Q: What does r²SCAN+rVV10 give for the reaction OH* + H* → H2O(g) (recombinative desorption) at an adatom and the nearest rest atom (N-H and In-OH) on otherwise H-covered InN(0001)-2×2 with N adatoms (1.30 nm² cell) (remark: not checked against measurements; a structure isn't fully relaxed)?
A: The net reaction energy to the desorbed, separated products is 3.26 eV and the desorption energy of the gas-phase product is 0.84 eV.

Q: What does r²SCAN+rVV10//rev-vdW-DF2 give for the reaction Si3H8* → SiH3SiH2* + SiH3* on Si-terminated MnP-type RhSi(011) (axes b < a < c) precovered with 4.4 PF3 per nm² (1.58 nm² cell) (remark: not checked against measurements; it may split as it lands; an adsorbed state may be short-lived)?
A: The ΔE of reaction with adsorbates at infinite separation is -0.86 eV.

Task: estimate the rev-vdW-DF2 result for the reaction Hf(CH3O)(MeCp)2(NH3)* → Hf(CH3O)(MeCp)2(NH2)* + H* on Hf/N-terminated HfN(100) (remark: this method puts whole depositions too far uphill).
Answer: ΔE of reaction with adsorbates at infinite separation -1.66 eV

Task: estimate the r²SCAN+rVV10//rev-vdW-DF2 result for CH2NH* dissociating to CH2* + NH* on Al/Cu-terminated θ-CuAl2 (101) (remark: not checked against measurements).
Answer: ΔE of reaction with adsorbates at infinite separation -0.40 eV

Q: What does r²SCAN+rVV10//rev-vdW-DF2 give for the bond-breaking step that turns adsorbed SiCl4 into adsorbed SiCl3 plus chlorine adatom on Si/Ti-terminated Ti5Si3(0001) (remark: not checked against measurements; run without spin, with rev-vdW-DF2's change with spin added; the program warned about an electronic state)?
A: The ΔE of reaction with adsorbates at infinite separation is -2.62 eV.

Q: What does r²SCAN+rVV10 give for the reaction SiH2Cl* → SiH2* + Cl* (decomposition of an adsorbed fragment; the group's Cl moves to a surface Ge atom that is three or more bonds from its site, and its Si atom bonds to a surface Ge atom that is two bonds from its site) at the two atoms of one dimer (Ge-SiH2Cl and Ge-Cl) on otherwise bare Ge(001)-(2×1) strained −1.5% in plane (surface supercell of 2.48 nm²) (remark: not checked against measurements; the reference surface relaxed to a lower form)?
A: The best-site reaction energy to the product, among the sites sampled is -0.02 eV.

Task: estimate the r²SCAN+rVV10//rev-vdW-DF2 result for the reaction CCHCHCC* → CHCHCC* + C* on Al/Co-terminated CoAl(110) (remark: not checked against measurements; the slab's lower magnetic state isn't used).
Answer: ΔE of reaction with adsorbates at infinite separation 0.36 eV

Task: estimate the rev-vdW-DF2 result for H transfer to the surface (SiH4* → SiH3* + H*) on the Si-terminated TaSi2(10-12) slab with a preadsorbed Br layer of 7.9 atoms nm⁻² (A = 1.53 nm²) (remark: not checked against measurements; the surface itself rearranges; it may split as it lands; an adsorbed state may be short-lived; the layer has a lower arrangement that the search missed; may include a further rebuilding of the surface).
Answer: ΔE of reaction with adsorbates at infinite separation 0.57 eV

Q: What does RPBE//rev-vdW-DF2 give for the reaction Rh(CH3C(O)CHC(CH2)O)(cod)* → Rh(cod)* + CH3C(O)CHC(CH2)O* on Rh(100) (cod: 1,5-cyclooctadiene) (remark: this method puts whole depositions too far uphill; a bond is so stretched that an adsorbate may be little more than its pieces)?
A: The ΔE of reaction with adsorbates at infinite separation is -0.56 eV.

Task: estimate the rev-vdW-DF2 result for the elementary step CH3N(C)CHCHO* + * → CH3N(C)CHCO* + H* on Co(0001) (remark: not checked against measurements).
Answer: ΔE of reaction with adsorbates at infinite separation -0.15 eV

Task: estimate the rev-vdW-DF2//r²SCAN+rVV10 result for the etch step (*Si)2SiCl2 + Cl(g) → (*Si)SiCl3 + *Si• (Cl• breaking the Si-Si back bond; once the site has reacted with 1 Cl2) on Si0.5Ge0.5(100)-(2×1), with one Cl on each dimer atom (Si site with starting neighbours Cl 2.04 Å, Cl 2.06 Å, Si 2.33 Å, Si 2.34 Å, cell area 1.22 nm²) (remark: not checked against measurements; includes the strain of a crowded layer; one random arrangement of the alloy; the path was followed in a higher electronic state; without the halogen atom's spin-orbit coupling).
Answer: reaction energy referenced to the separated reactants -2.09 eV

Task: estimate the optB88-vdW//rev-vdW-DF2 result for the elementary step CH2CHCH(CH2)O* + * → CH2CHCHCH2* + O* on Ir(100) (remark: not checked against measurements).
Answer: ΔE of reaction with adsorbates at infinite separation -0.60 eV

Q: What does r²SCAN+rVV10//rev-vdW-DF2 give for the reaction Zr(CH3O)(MeCp)2(CH3)* → Zr(CH3O)(MeCp)2* + CH3* on Al-terminated D023-ZrAl3(110) (remark: this method puts whole depositions too far uphill)?
A: The ΔE of reaction with adsorbates at infinite separation is -0.66 eV.

Q: What does r²SCAN+rVV10 give for the reaction Zn-O + H2 → Zn-H + H-O of one molecule with one Zn-O bond in a-ZnSnO3 (for cleavage of one typical Zn–O bond of length 2.06 Å, Zn center bound to 5 O, departing O bound to 2 Sn and 2 Zn, angles at O of 104°, 109° and 110° to the bond) (remark: this method missed its lab check on reaction energies; a learned potential made the glass; the search is unsure in glasses with a metal; reducing the cations instead may be far more favourable; the attacked bond doesn't fully break)?
A: The reaction energy ΔE referenced to the isolated molecule and the bare glass, negative if favorable is 1.31 eV.

Q: What does optB88-vdW//rev-vdW-DF2 give for the reaction Cu(CH3C(O)CHC(CH2)O)(acac)* → Cu(acac)* + CH3C(O)CHC(CH2)O* on Al/Cu-terminated η2-CuAl(001) (axes b < c < a) (acac: acetylacetonate) (remark: this method puts whole depositions too far uphill)?
A: The ΔE of reaction with adsorbates at infinite separation is -0.84 eV.

Task: estimate the RPBE//r²SCAN+rVV10 result for the reaction O-SiMe(OMe)2* + O3 → O-Si(OMe)2(OOOMe)* (oxidant's insertion; following O-H* + SiMe(OMe)3 → O-SiMe(OMe)2* + MeOH; the grafted Si is bonded to one O of the surface) on alpha-cristobalite SiO2 (101) surface, single silanol coverage 4.9 /nm² (surface supercell of 1.63 nm²) (remark: not checked against measurements; other bonds change too).
Answer: energy of reaction, from isolated reactants to product -1.84 eV